Simulation summary

Hf$_3$NbC$_4$ (space group Cmmm), neutral v$_{\mathrm{Hf}}$ (site 1 of 2), 32-site supercell, all Δμ = 0 relative to the elemental phases by HSE06 (remark: doubtful: it includes the strain energy of another functional's geometry) → defect formation energy 8.3 eV
RaGaAs (space group P3m1), neutral v$_{\mathrm{Ga}}$, 27-site supercell, all Δμ = 0 relative to the elemental phases by HSE06 (remark: doubtful: it includes the strain energy of another functional's geometry) → defect formation energy 0.3 eV
RbMgBiCl6 (space group P312), neutral Cl vacancy, 27-atom cell, from the pure elements by r²SCAN → defect formation energy 3.0 eV
NbMoAlC (space group P6$_3$mc), neutral Al$_{\mathrm{Nb}}$, 32-site supercell, all Δμ = 0 relative to the elemental phases by r²SCAN → defect formation energy 1.5 eV